Calculated properties

When the reaction MoOCl4* + H2 → MoHOCl3* + HCl on amorphous Ta<sub>2</sub>O<sub>5</sub> (4.7 OH/nm²) after dissociative adsorption of MoCl<sub>5</sub> to MoCl<sub>4</sub>* and Cl* (one surface O transferred to Mo in the relaxed product) (1.27 nm² surface unit cell) is calculated with r2SCAN+rVV10 (remark: one patch of a glass that a learned potential made; the precursor's own reaction is doubtful; the reference surface relaxed to a lower form; the slab has a lower form), the length of the new Mo-H bond in the product is 1.70 Å.
We ran DFT (r2SCAN) on V<sub>O</sub> in monoclinic HfO<sub>2</sub> (q = +2, 3-fold coordinated O site, host O–Hf bond lengths 2.04–2.14 Å) (remark: such values missed their lab check) and found that its initial-state chemical shift of the oxygen 1s binding energy for one atom 2.1 Å from the centre of the defect, referenced to the perfect lattice is 0.94 eV, its initial-state chemical shift of the oxygen 1s binding energy for one atom 2.4 Å from the centre of the defect, referenced to the perfect lattice is 0.74 eV, its initial-state chemical shift of the oxygen 1s binding energy for one atom 2.5 Å from the centre of the defect, referenced to the perfect lattice is 0.64 eV, its initial-state O 1s ΔBE referenced to the defect-free host (1 atom, distance to defect center 2.7 Å, algebraic minimum over 2 nonequivalent sites at that distance) is 0.43 eV, its initial-state O 1s core-level binding energy shift relative to the pristine crystal, averaged over 2 atoms at 2.7 Å from the defect center (higher value of 2 inequivalent site types at that distance) is 0.55 eV and its initial-state O 1s ΔBE referenced to the defect-free host (1 atom, distance to defect center 2.9 Å, algebraic minimum over 2 nonequivalent sites at that distance) is 0.39 eV.